We ran PET-OMAD-S (machine-learned potential) on V3PtB4 (Pmmm) and found that its Hill shear modulus is 154.8 GPa, its E_VRH is 386.8 GPa, its Poisson's ratio (Voigt–Reuss–Hill average) is 0.249, its speed of sound (longitudinal, polycrystalline) is 7.261 km s⁻¹, its transverse acoustic velocity v_T in polycrystalline form is 4.195 km s⁻¹ and its elastic Debye temperature θ_D is 660.9 K.
We ran SOGGA on Cd5HgSe4Te2 (P3m1) and found that its Hill shear modulus is 13.49 GPa, its E_VRH is 37.04 GPa, its C11 is 67.60 GPa, its C12 is 42.55 GPa, its C13 is 35.41 GPa and its C33 is 76.77 GPa.
We ran MACE-MPA-0+D3(BJ) (machine-learned potential) on InGaAl4As4P2 (Cm) and found that its Hill shear modulus is 35.75 GPa, its E_VRH is 94.06 GPa, its Poisson's ratio (Voigt–Reuss–Hill average) is 0.316, its estimated Vickers hardness (empirical correlation) is 5.398 GPa, its speed of sound (longitudinal, polycrystalline) is 5.771 km s⁻¹ and its transverse acoustic velocity v_T in polycrystalline form is 2.995 km s⁻¹.
We ran r2SCAN on GdSbO4 (I41/a) (remark: doubtful: the cell is unstable against strain in DFT) and found that its Hill shear modulus is 38.25 GPa, its E_VRH is 105.1 GPa, its C11 is 250.3 GPa, its C12 is 126.5 GPa, its C13 is 77.97 GPa and its C33 is 206.6 GPa.
We ran PET-OMat-S (machine-learned potential) on Ag7Ni2 (Fmmm) and found that its Hill shear modulus is 29.51 GPa, its E_VRH is 80.67 GPa, its structural energy difference relative to the I4/mmm form is 13.94 meV/atom, its Poisson's ratio (Voigt–Reuss–Hill average) is 0.367, its speed of sound (longitudinal, polycrystalline) is 3.755 km s⁻¹ and its transverse acoustic velocity v_T in polycrystalline form is 1.722 km s⁻¹.
We ran MACE-MPA-0 (machine-learned potential) on CaFeOS (Cmc21) (remark: doubtful: it relaxed to a cell whose proportions differ from the given one's by over 8%) and found that its Hill shear modulus is 23.06 GPa, its E_VRH is 61.37 GPa, its maximum zone-centre vibrational frequency of the computational cell is 437.4 cm^-1, its Poisson's ratio (Voigt–Reuss–Hill average) is 0.331, its speed of sound (longitudinal, polycrystalline) is 5.271 km s⁻¹ and its transverse acoustic velocity v_T in polycrystalline form is 2.651 km s⁻¹.
When V2Co3Pt (C2) is calculated with PET-OMat-S (machine-learned potential), the Hill shear modulus is 78.65 GPa, the E_VRH is 208.3 GPa, the Poisson's ratio (Voigt–Reuss–Hill average) is 0.324, the speed of sound (longitudinal, polycrystalline) is 5.318 km s⁻¹, the transverse acoustic velocity v_T in polycrystalline form is 2.712 km s⁻¹ and the elastic Debye temperature θ_D is 392.3 K.
We ran vdW-DF-C09 on LiSr2AgO4 (P4/mmm) and found that its Hill shear modulus is 55.43 GPa, its E_VRH is 139.5 GPa, its C11 is 238.6 GPa, its C12 is 50.20 GPa and its C13 is 33.47 GPa.